Computed values

BiK2Se4Y (P2/m, No. 10) was studied in r²SCAN+D3(BJ)-ATM (remark: doubtful: it includes the strain energy of another functional's geometry), where its formation energy equals -1.51 eV per atom.
Within r2SCAN, Al2NP (Pmc21) is found to have a formation energy of -1.01 eV per atom.
Within r²SCAN+D3(BJ), AgAl3Pd3 (Imm2, No. 44) is found to have a formation energy of -0.62 eV per atom.
Within PET-MAD-S 1.6 (machine-learned potential), IrLaSc (P4/nmm, No. 129) (remark: doubtful: it relaxed to a cell whose proportions differ from the given one's by over 8%) is found to have a formation energy of -0.78 eV per atom.
Within rSCAN, MoAs2 (P63/mmc) (remark: doubtful: it includes the strain energy of another functional's geometry) is found to have a formation energy of -0.22 eV per atom.
Ca2Cu3 (P-3m1) was studied in MS1, where its formation energy equals -0.08 eV per atom.
NTaV (P31m, No. 157) was studied in r²SCAN-L, where its formation energy equals -0.97 eV per atom.
Br2OSn2 (C2/m, No. 12) was studied in r2SCAN (remark: doubtful: it includes the strain energy of another functional's geometry), where its formation energy equals -1.11 eV per atom.